Simulation summary

With PBEsol, we obtain for Zn3Sr2Ba2F14 in P3, no. 143 an energy of mixing from Sr4Zn3F14 and Ba4Zn3F14 in the P-62m structure of 2.648 meV/atom. Calculations on Y incorporated on the Hf sublattice (YHf) (6-fold site) in Co4Hf3Ge2Si2 in C2/m, no. 12 (1-in-9 replacement) with r²SCAN yield a substitution energy of -0.14 eV. Calculations on the neutral F vacancy (VF) (5-fold site) in CuFr2F5 in P4/mmm, no. 123 (32-atom simulation cell) with r²SCAN yield a mean outward shift of the defect site's first shell of neighbours of 0.218 Å and a largest shift of a host atom of 0.218 Å. Calculations on the (100) surface of Ti2PtSi2 in P4/mbm (15.4 Å film) with PBEsol yield a surface energy of 2.27 J/m2. With r²SCAN+D3(BJ)-ATM, we obtain for a neutral Si vacancy (9-fold site) in MgScPt4Si2 in Amm2 (24-atom cell, from the pure elements) a defect formation energy of 2.20 eV. With r²SCAN, we obtain for a film, in (100) orientation, of Zn3Au2Sc2 (thickness t ≈ 9 Å (ordered-cell indices), Pt substitution at the outermost Au sites) a density of states within about 0.2 eV of the Fermi level of 0.520 states/eV per atom. Calculations on YAg2Si2 in I4/mmm with PBEsol yield a density of states within about 0.4 eV of the Fermi level of 0.235 states/eV per atom. Calculations on a film, in (11-20) orientation, of Ni2Pt7 (~7 Å thick ({211} of the parent cubic lattice)) with HSEsol yield a density of states within about 0.2 eV of the Fermi level of 0.582 states/eV per atom, a spin polarisation near the Fermi level of -29.64 % and a largest spin moment on one atom of 1.472 μB.